Simulation summary

formula & system & functional & remark & result \\
\hline
SiO₂/4H-SiC(1-100) interface with one nearby C atom replaced by Si & site coordinated to 4 Si in the 4H-SiC layer, at a distance of 2.1 Å from interface 2 & r2SCAN & one site in one model; a metastable level in HSE06; includes a wider rearrangement of the stack; its depth differs with its charge; the same calculation in HSE06 missed its lab check & defect level (+2/+1) above EV of 4H-SiC 0.68 eV \\
Al₂O₃/4H-SiC(0001) interface with one nearby Si atom replaced by C & z = 3.4 Å on the 4H-SiC side of interface 1 (Si-face (0001) 4H-SiC against Al₂O₃), bonded to 4 C atoms & HISS & one site in one model; one charge is only metastable; the same calculation in HSE06 missed its lab check & defect level (0/-1) above EV of 4H-SiC 4.03 eV; defect level (0/-2) above EV of 4H-SiC 3.83 eV \\